With r2SCAN with semicore states, we obtain for an O atom (bonded to 3 In and 1 Ga at 1.93 to 2.26 Å) in amorphous InGaZnO4 (defect-free, quenched sample 8) (remark: such values missed their lab check; a learned potential made the glass) a ¹⁷O NMR quadrupolar coupling parameter C_Q of -2.11 MHz.